Simulation summary

Q: What does DFT (r2SCAN) give for the (Si_C–Si_C) defect complex in 4H-silicon carbide (4H polytype, charge +2, Cs symmetry, local vibrational mode: the 2nd highest of 3, mostly of atoms other than the defect's Si, in a phonon gap)?
A: The share of the mode's kinetic energy (on a Si 2.52 Å from the defect's Si) is 0.35, the share of the mode's kinetic energy (on a nearby Si, the higher in share of 2 such) is 0.18, the share of the mode's kinetic energy (on a nearby Si, the lower in share of 2 such) is 0.16, the share of the mode's kinetic energy (on the defect's Si) is 0.07 and the share of the mode's kinetic energy (on a Si 2.18 Å from the defect's Si) is 0.04.

Task: estimate the HSE06-D3(BJ)//r2SCAN+rVV10 with a ωB97M-V cluster correction result for the reaction O-H* + B(OMe)3 → O-B(OMe)2* + MeOH (first ligand exchange) on α-cristobalite SiO2(101) surface with 4.9 single silanol groups/nm² (1.63 nm² cell) (remark: not checked against measurements).
Answer: adsorption energy before reaction (negative if bound) -0.94 eV, reaction energy (from the separated reactants to the separated products) -0.44 eV, reaction energy (from the separated reactants to the adsorbed products, before desorption) -0.76 eV and desorption energy of the gaseous product 0.32 eV

Task: estimate the ωB97M-V//ωB97X-D3(BJ) result for the gas-phase dissociation Te(NEt2)(OH)⁻ → Te(NEt2)⁻ + OH (remark: not checked against measurements).
Answer: dissociation energy at 0 K 1.66 eV

Task: estimate the HSE06-D3(BJ) on r2SCAN+rVV10 geometries result for a bilayer of GaSe-type GaInS2 (S-In-Ga-S from the bottom) on PtSe2 midway between AbC AccA and AbC BaaB stacking (sites lettered from the bottom, anions in capitals, strained to a common lattice) (remark: not checked against measurements).
Answer: electrostatic potential step (vacuum above minus below) 471.2 mV

Task: estimate the DD-RSH-CAM result for the Li_Ge defect in cristobalite-like germanium diselenide (I-42d, tetragonal) (remark: a charge may not be stable).
Answer: emission width at 300 K (electron capture at charge 0) 0.44 eV

Q: What does DFT (r2SCAN) give for a regular Si-Si bond with an added F atom near the SiO2/Si0.75Ge0.25(001) interface, Si0.75Ge0.25 strained to Si (1.6 Å into the Si0.75Ge0.25 from interface 1) (remark: one site in one model; its depth differs with its charge; the same calculation in HSE06 missed its lab check)?
A: The transition level above valence band of Si0.75Ge0.25 (+1/-1) is 0.31 eV.

Q: What does PBEsol on r2SCAN geometries give for interstitial N (1.2 Å outside the electrode's outer plane; nearest its centre are N at 0.0 Å, Pt at 2.0 Å and Pt at 2.0 Å) in a stack of monoclinic HfO2(010) between Pt(111) electrodes (remark: atoms' shifts narrowly missed their lab check; one small model of the interface)?
A: The initial-state Pt 4f binding-energy shift caused by the defect (one atom 2.0 Å from the defect's centre, the lower in value of 2 sorts there) is 0.60 eV, the initial-state Pt 4f binding-energy shift caused by the defect (one atom 2.0 Å from the defect's centre, the higher in value of 2 sorts there) is 0.67 eV, the initial-state Pt 4f binding-energy shift caused by the defect (one atom 2.1 Å from the defect's centre) is 0.56 eV, the initial-state Hf 4f binding-energy shift caused by the defect (one atom 2.4 Å from the defect's centre) is 0.16 eV, the initial-state Hf 4f binding-energy shift caused by the defect (one atom 2.7 Å from the defect's centre) is 0.25 eV and the initial-state O 1s binding-energy shift caused by the defect (one atom 3.0 Å from the defect's centre) is -0.04 eV.

Task: estimate the PBEsol ΔSCF on r2SCAN+rVV10 geometries result for a surface Co atom (bonded to 9 Co, and to S of the adsorbate; 0.1 Å above the adsorbate-free surface's top heavy atom; one of 2 alike) beside intact adsorbed PhSH on clean Co(0001) surface (coverage 1.19 per nm²) (remark: its lab check passed, but had no case like this; at best metastable, as a reacted form is lower; about the mean of a spin-split line).
Answer: core-level Co 2p3/2 binding-energy shift (relative to the substrate's own line) -0.13 eV

Q: What does r2SCAN+rVV10 give for a surface N atom (bonded to 2 Si, and to C of the adsorbate; 0.3 Å below the adsorbate-free surface's top heavy atom; one of 2 alike) beside reacted hexafluoroacetylacetone (enol) (split into C5HF6O2 (on N and Si) and H (on N)) on clean β-Si3N4(0001) surface (coverage 0.67 per nm²) (remark: the surface is metastable, as it has a lower form; other products may be lower)?
A: The shortest bond length N-Si is 1.71 Å, the longest bond length N-Si is 1.72 Å and the bond length N-C (to the adsorbate) is 1.46 Å.

Q: What does ωB97M-V/SMD//B3LYP-D4 give for the SiF3-Si(GeH3)3/OH⁻ etch reaction (SiGe cluster model, Si-Si bond breaking, aqueous) (3 further explicit waters, etchant at 1 mol/L, associative path) (remark: this method missed its lab check; the change with temperature is unreliable)?
A: The Gibbs energy barrier at 80 °C (largest rise from the reactants or any minimum reached first) is 51.8 kJ/mol and the log10 of the Eyring rate per bond in s⁻¹ (80 °C, 1 mol/L of etchant) is 5.2.

Task: estimate the harmonic transition-state theory on RPBE//rev-vdW-DF2 result for the dissociation of adsorbed MoO2Br2 into adsorbed MoOBr2 and O on B-precovered Mo(321) (16.2 B atoms per nm²) (1.11 nm² cell) (remark: the barrier may be too high, as the path starts above the reactants' lowest state; the surface itself rearranges; the layer rearranges into a higher form than its reference, and a lower one may exist; the search may have missed a lower arrangement of the layer; a lower path, on which other bonds change too, may exist; may be too fast, as any rise to the separated fragments isn't counted; further bonds break past the saddle).
Answer: log10 of the reaction probability per collision from the gas (300 °C) -1.4

Q: What does DFT (r2SCAN) give for an O atom (bonded to 2 Ga and 1 Zn; 2.72 Å from the defect) at an O vacancy holding one H (charge -1; as H on metal; the missing O was bonded to 1 Ga and 2 Zn; nearest metals Ga at 1.8 Å, Zn at 1.9 Å, Zn at 2.5 Å, Ga at 2.9 Å and Zn at 3.4 Å) in amorphous In-Ga-Zn oxide (In:Ga:Zn = 1:3:6) (remark: such values missed their lab check; a learned potential made the glass; it may ionize in a larger cell; metals trap two of the electrons, and in HSE06 such forms are almost never as stable as charge +1)?
A: The quadrupole coupling C_Q of ¹⁷O is 4.18 MHz and the field-gradient asymmetry η is 0.25.

Task: estimate the DFT (r2SCAN) result for nitrogen substituting for oxygen together with added hydrogen near the amorphous Al2O3/amorphous In3GaZn2O8 interface (2.4 Å into the amorphous In3GaZn2O8 from interface 1) (remark: one site in one model; a metastable level in HSE06; the glass itself may hold the carrier; includes a wider rearrangement of the stack; the same calculation in HSE06 missed its lab check).
Answer: transition level above valence band of amorphous In3GaZn2O8 (+3/+2) 0.87 eV

Task: estimate the RPBE at r2SCAN's lattice result for the (Si_Ga–Be_Ga) defect complex in GaN (gallium nitride) (charge 0, Cs symmetry, local vibrational mode: the highest of 9, mainly a stretch of N-Si).
Answer: harmonic wavenumber 797 cm-1

Task: estimate the HSE06 on r2SCAN geometries result for an O atom (bonded to 3 Ga; 1.70 Å from the defect) at an O vacancy holding two H (charge +2; as one H on metal and a hydroxyl; the missing O was bonded to 3 Ga; nearest metals Ga at 1.5 Å, Zn at 2.9 Å, Ga at 3.0 Å, Ga at 3.0 Å and Ga at 3.0 Å) in amorphous mixed oxide of indium, gallium and zinc in the atomic proportions 1:4:1 (remark: such values missed their lab check; a learned potential made the glass; includes a lasting rearrangement of the glass; the sign means little, as η is near 1).
Answer: quadrupole coupling C_Q of ¹⁷O -4.30 MHz

Task: estimate the harmonic transition-state theory on optB88-vdW//rev-vdW-DF2 result for the reaction SiCl4* → SiCl3* + Cl* on Si-terminated tetragonal MoSi2(112) precovered with 3.6 (Cp) per nm² (1.65 nm² cell) (remark: the same calculation in rev-vdW-DF2 missed its lab check on clean surfaces' barriers; the barrier may be too high, as the path starts above the reactants' lowest state; the layer rearranges into a higher form than its reference, and a lower one may exist; the search may have missed a lower arrangement of the layer; the saddle is mainly another motion than the bond's breaking; may be too fast, as any rise to the separated fragments isn't counted).
Answer: log10 of the forward rate constant in s⁻¹ (200 °C) -18.0, log10 of the forward rate constant in s⁻¹ (300 °C) -12.8, log10 of the forward rate constant in s⁻¹ (400 °C) -9.1 and log10 of the reaction probability per collision from the gas (300 °C, if the layer doesn't block it) -24.3